Formula & Case & Method & Remark & Result \\
\hline
SiO2(101) surface (α-cristobalite) bearing 4.9 OH/nm² as single silanols & reaction O-H* + SiMe3(OMe) + H2O → O-SiMe3* + MeOH + H2O (first ligand exchange), 1.63 nm² surface cell & r2SCAN+rVV10 & this method missed its lab check on barriers & activation barrier (from the adsorbed state) 1.45 eV; transition-state energy (relative to the separated reactants) -0.12 eV; reverse barrier (from the adsorbed products) 1.44 eV \\
Si(110) with H termination away from the reaction site & reaction Ge2H6(g) → GeH3* + GeH3* (dissociative adsorption) at two bonded surface atoms (bare Si and bare Si), 1.25 nm² surface cell & HSE06-D3(BJ)//r2SCAN+rVV10 & r2SCAN+rVV10 missed its lab check on barriers & activation barrier (from the adsorbed state) 0.46 eV; transition-state energy (relative to the separated reactants) -0.23 eV; overall barrier (largest rise from any state to a later one) 0.46 eV \\
(0001) surface of β-Si3N4 terminated by F (6.0 nm⁻²) and NH (6.0 nm⁻²) & etch step (*N)2(*NH)SiF + HF(g) → (*N)2SiF2···*NH2 (HF adding across the Si-N back bond (to *NH)), 1.50 nm² surface cell & HSE06-D3(BJ)//r2SCAN+rVV10 & r2SCAN+rVV10 missed its lab check on barriers & activation barrier (from the adsorbed state) 1.25 eV; transition-state energy (relative to the separated reactants) 1.06 eV; reverse barrier 0.74 eV \\